1. BH2* on Ru(0001) bearing 3.1 pre-adsorbed N,N′-dimethylacetamidinate (Me-amd) ligands per nm², 1.59 nm² cell, Me-amd: N,N'-dimethylacetamidinate: rev-vdW-DF2 (remark: this method missed its lab check on clean surfaces; the clean surface's cell may differ in width) ΔΔE_ads vs. clean surface (positive = weaker binding) 0.26 eV
2. Rh(C2H4)2(acac)* on Rh(111) with 5.1 pre-adsorbed C2H5* per nm², 1.57 nm² cell, acac: acetylacetonate: rev-vdW-DF2 (remark: this method missed its lab check on clean surfaces; it may split as it lands; it binds differently on the clean surface) ΔΔE_ads vs. clean surface (positive = weaker binding) 1.77 eV
3. Ir(C2H4)2(acac) adsorbed on Ir(111) precovered with 5.6 CO per nm², 1.61 nm² cell, acac: acetylacetonate: rev-vdW-DF2 (remark: this method missed its lab check on clean surfaces; it may split as it lands; it binds differently on the clean surface) ΔΔE_ads vs. clean surface (positive = weaker binding) 0.87 eV
4. CH3O on EtCp-precovered Mo(110) (2.3 EtCp/nm²), periodic surface cell of 1.75 square nanometres: optB88-vdW//rev-vdW-DF2 (remark: the same calculation in rev-vdW-DF2 missed its lab check on clean surfaces; the clean surface's cell may differ in width) ΔΔE_ads vs. clean surface (positive = weaker binding) 0.42 eV